Simulation summary

crystal & symmetry & system & theory & remark & result \\
\hline
NiFeMn(11-20) & P3m1, No. 156 & 6.1 Å thick & vdW-DF-C09 & doubtful & work function 4.27 eV \\
4H-SiC & P63mc & (10-10) surface, 10.7 Å film, hydrogen-capped & DFT (PBEsol) & - & distance between the film's outermost nuclei other than H 9.768 Å; shortest distance between two atoms other than H 1.878 Å \\